- 4H-SiC (P63mc) with Sn on 6.25% of the C sites (3.0×10²¹ cm⁻³), periodic array of neutral dopants, site beside 4 Si (hexagonal), at the undoped r2SCAN lattice, site symmetry 3m, no spin-orbit coupling: HSE06 on r2SCAN geometries (remark: not checked against measurements; another form is close in energy, and other methods may prefer it; the doped cell is a semimetal) calculated mean energy of the second-lowest Sn p level in the gap (above the valence band edge) 2.98 eV, calculated bottom of the second-lowest Sn p level in the gap (above the valence band edge) 2.96 eV, calculated top of the second-lowest Sn p level in the gap (above the valence band edge) 3.01 eV, filling of the second-lowest Sn p level in the gap 0.0 %, share on Sn of the second-lowest Sn p level in the gap 41 %